Computed values

| Compound | Case | Theory | Remark | Result |
|---|---|---|---|---|
| O vacancy next to 2 substitutional N on 2 neighboring O sites, near the interface of amorphous HfO2 on amorphous InGaZn4O7 | 0.6 Å into the amorphous InGaZn4O7 from interface 1 | HISS | one site in one model; one charge is only metastable; includes a wider rearrangement of the stack; the same calculation in HSE06 missed its lab check | transition level above valence band of amorphous InGaZn4O7 (0/-1) 5.23 eV; transition level above valence band of amorphous InGaZn4O7 (0/-2) 4.43 eV |
| an O vacancy near the interface of amorphous Al2O3 on amorphous InGaZn4O7 | 5.0 Å into the amorphous InGaZn4O7 from interface 2, at a site bonded to 1 Ga + 3 In + 1 Zn | HISS | one site in one model; a metastable level in HSE06; the glass itself may hold the carrier; not converged with the cell's size; a lower structure may be missing; the same calculation in HSE06 missed its lab check | transition level above valence band of amorphous InGaZn4O7 (+2/+1) 3.22 eV |